{"formula": "BaMgO2", "sg": "P4/nmm", "case": "H substituting for O (6-fold site), 1 in 16", "xc": "r²SCAN", "a [angstrom]": 3.941, "length of lattice vector c [angstrom]": 7.817, "average distance from the dopant atom to the nearest neighboring atom [angstrom]": 2.014, "ΔV/V (per-atom volumes) [%]": 0.511}
{"formula": "Zn2Cd3SSe4", "sg": "Cm", "xc": "r²SCAN", "a [angstrom]": 7.198, "b [angstrom]": 4.156, "length of lattice vector c [angstrom]": 17.30}